With r2SCAN, we obtain for AuPd5Zn4 [#123] a resistivity times mean free path along worst axis of 13.1 ×10⁻¹⁶ Ω m².
Calculations on Ba6Ga5 [Immm] with r2SCAN yield a nearest neighbours (Ba–Ga) of 3.48 Å.
Calculations on NaNdO2 [I41/amd] with r2SCAN yield an electron density of states mass of 0.42 m_e, an effective density of conduction states at 300 K of 6.8e+18 per cm³, a distance to the next conduction band of 0.31 eV, a hole mass of 1.0 m_e, a hole density of states mass of 9.0 m_e and an effective density of valence states at 300 K of 6.8e+20 per cm³.
Calculations on La6ScY5 [#71] with r2SCAN (remark: metallic, and in good metals electrons carry most of the heat) yield a bulk over shear modulus of 1.62, a longitudinal sound speed of 3.32 km/s, a transverse sound speed of 1.94 km/s, a mean sound speed of 2.15 km/s, a Debye temperature of 196 K and a minimum lattice thermal conductivity of 0.38 W/(m K).
With r2SCAN, we obtain for BaCa4Pd5 [P4/mmm] a formation energy of -0.6 eV/atom.
Calculations on Ba2LaO11V3 [#14] with r2SCAN yield an electron effective mass of 6.40 m_e.
Calculations on CuLa2PdSi2 [#187] with r2SCAN yield a reflectance (450 nm) of 38 %, a reflectance (550 nm) of 31 %, a reflectance (633 nm) of 53 % and a reflectance (650 nm) of 56 %.
Calculations on AlBe2LiTe4 [#121] with r²SCAN+rVV10 yield a calculated least direct gap of 2.47 eV and a calculated band gap with spin-orbit coupling of 2.16 eV.
With r²SCAN+rVV10, we obtain for Be2Cs2PbSe4 [#12] a calculated least direct gap with spin-orbit coupling of 1.57 eV.
Calculations on As2Ba2O2Zn3 [#139] with r2SCAN yield an electrons per atom (filled shells, As 4p) of 4.7, a band centre from the valence band top (filled shells, As 4p) of -2.43 eV, an electrons per atom (filled shells, O 2p) of 5.3 and a band centre from the valence band top (filled shells, O 2p) of -3.01 eV.
Calculations on Cu2F9HgTl3 [#164] with r2SCAN yield a magnetisation of 0.10 T and a spin polarisation at Fermi level of -100 %.
Calculations on BiCs2O6Pu [#225] with r2SCAN yield a distance to the next valence band of its spin of 0.10 eV.
With r2SCAN, we obtain for Co5Fe5Mo2Y [#2] a formation energy of 0.0 eV/atom.
Calculations on anatase-type NOTa with r2SCAN yield a gap slope with pressure of -5.2 meV/GPa, a calculated gap slope with log volume of 1.10 eV, a calculated least direct gap slope with log volume of 0.41 eV and a hydrostatic bulk modulus of 209 GPa.
With r2SCAN, we obtain for Nb10Si6C [P-31m] an interband ε2 (3 eV) of 16 and an interband ε2 (5 eV) of 13.
With r2SCAN, we obtain for In2Pd [#225] an electrons per atom (filled shells, Pd 4d) of 9.3, a band centre from the Fermi level (filled shells, Pd 4d) of -3.42 eV, an electrons per atom (filled shells, In 5s) of 1.1, a band centre from the Fermi level (filled shells, In 5s) of -5.72 eV, an electrons per atom (filled shells, In 5p) of 1.9 and a band centre from the Fermi level (filled shells, In 5p) of -3.19 eV.
With r2SCAN, we obtain for Ni2PtZn [#139] a site moments (Ni) of 0.62 μB and a site moments (Pt) of 0.24 μB.
With HSE06, we obtain for α-GaLiO4Si a calculated band gap of 6.2 eV.
Calculations on AuCl [#141] with r²SCAN+rVV10 shifted to the HSE06 gap yield a calculated onset above band gap of 0.07 eV, an onset of direct absorption at 10 per μm of 3.25 eV, a direct absorption at 589 nm of 0.00 per μm and an efficiency of an ideal solar cell 0.5 μm thick by direct absorption of 17.0 %.
Calculations on AgCu3 [#15] with r2SCAN yield a nearest neighbours (Cu–Cu) of 2.53 Å and a nearest neighbours (Cu–Ag) of 2.57 Å.
With r²SCAN+U, we obtain for CsF6NiPd [#5] an electrons per atom (filled shells, F 2p) of 5.6 and a band centre from the valence band top (filled shells, F 2p) of -3.87 eV.
Calculations on γ-LiO5V2 with r²SCAN+U yield a formation energy of -2.4 eV/atom.
Calculations on Ba2Bi2O7 [#74] with r2SCAN yield an electron effective mass of 0.35 m_e.
With r²SCAN+rVV10, we obtain for C7H12NO5P [#2] a mean Bader basin volume (C) of 10.4 Å³, a mean Bader basin volume (H) of 4.5 Å³, a mean Bader basin volume (P) of 2.9 Å³, a mean Bader basin volume (O) of 16.3 Å³ and a mean Bader basin volume (N) of 12.8 Å³.
With r2SCAN, we obtain for Be2SnSiAs4 [I-4] a field gradient Vzz (Sn) of -0.54 ×10²¹ V/m², a field gradient's asymmetry (Sn) of 0.00, a field gradient Vzz (Si) of 0.45 ×10²¹ V/m², a field gradient's asymmetry (Si) of 0.00, a field gradient Vzz (As) of -18.3 ×10²¹ V/m² and a field gradient's asymmetry (As) of 0.60.
Calculations on Ag5Al3Mg2 [#12] with r2SCAN yield a unscreened plasma energy of free electrons of 6.15 eV, a least unscreened plasma energy over polarisations of 5.39 eV, a lowest plasmon of 11.61 eV, a plasmonic quality −ε1/ε2 at 633 nm of 0.52, a sunlight absorbed by an opaque piece of 27 % and a daylight through a 10 nm film of 18 %.
Calculations on Y4CuZn2Ga [R-3m] with r2SCAN yield an interband ε2 (3 eV) of 15 and an interband ε2 (5 eV) of 6.5.
Calculations on AgCu2TaSe4 [P-42m] with r²SCAN+rVV10 yield a bulk over shear modulus of 1.88, a longitudinal sound speed of 3.06 km/s, a transverse sound speed of 1.71 km/s, a mean sound speed of 1.90 km/s, a Debye temperature of 196 K and a minimum lattice thermal conductivity of 0.43 W/(m K).
With r2SCAN, we obtain for Ir5Rh7 [#65] a permittivity at 633 nm (ε1) of -34 and a permittivity at 633 nm (ε2) of 38.
Calculations on Zr2RhPt5 [Pbam] with r2SCAN yield an electrons per atom (filled shells, Zr 4d) of 2.9, a band centre from the Fermi level (filled shells, Zr 4d) of -3.64 eV, an electrons per atom (filled shells, Rh 4d) of 8.3, a band centre from the Fermi level (filled shells, Rh 4d) of -2.53 eV, an electrons per atom (filled shells, Pt 5d) of 8.9 and a band centre from the Fermi level (filled shells, Pt 5d) of -3.68 eV.
Calculations on NaBiSeS [R3m] with r²SCAN+SOC yield a valence spin splitting of 61 meV and a conduction spin splitting of 0.00 meV.
With r²SCAN+rVV10, we obtain for PrDyYb2S6 [P21/m] (remark: Two compounds that might be among its lowest competing phases, Dy11Yb4S22 (structure by analogy, space group C2/m, with 37 atoms in its primitive cell) and Pr4Yb11S22 (structure by analogy, space group C2/m, with 37 atoms in its primitive cell), went uncalculated, so the energy above the hull may be too low) an energy above hull of 27 meV/atom.